DFT results

AgCdHgAlS4 (Ama2) by r²SCAN → atomic volume 23.6 Å³ per atom
tetragonal Sc4Mn4Pb3Si (I4mm, No. 107) by GGA-PBEsol → atomic volume 18.7 Å³ per atom
monoclinic ordered Mg0.2Zn0.8Se0.2Te0.5S0.3 (Pm, No. 6) by SevenNet-l3i5 (machine-learned potential) → atomic volume 26.1 Å³ per atom
triclinic ordered Ge0.5Si3.5C (P1, No. 1) by PET-MAD-S 1.6 (machine-learned potential) → atomic volume 16.0 Å³ per atom